Calculated properties

compound	case	functional	remark	C_Q(⁶⁷Zn) [MHz]
amorphous InGaZnO4 quenched at 3 K/ps	Zn atom (bonded to 4 O at 1.92 to 2.06 Å), quenched, defect-free, sample ID 5	HSE06 on r²SCAN geometries	such values missed their lab check; a learned potential made the glass	25.2